compound, symmetry, functional, net magnetic moment μ [μB per atom]
SrSiO3, No. 2, r²SCAN+rVV10, 0.0
double perovskite Ba2MnWO6, -, HSE06, 0.0